Task: estimate the rigid-ion Morse (force field) result for TiZr$_{2}$SiO$_{8}$ (No. 119).
Answer: atomic volume 11.6 Å³/atom

Task: estimate the vdW-DF2 result for Zn$_{4}$PbSe$_{5}$ (No. 139) (pressure: 4.5 GPa).
Answer: atomic volume 22.5 Å³/atom

Task: estimate the r2SCAN meta-GGA result for SnC (P63mc) (+3% biaxial strain in the (0001) plane).
Answer: hole conductivity effective mass (directional harmonic mean) 0.165 m_e and average in-plane stress (tensile positive) 8.944 GPa

Q: What does DFT (PBE) give for SiC$_{4}$ (No. 160) ((0001) in-plane biaxial strain of +1%)?
A: The atomic volume is 7.7 Å³/atom.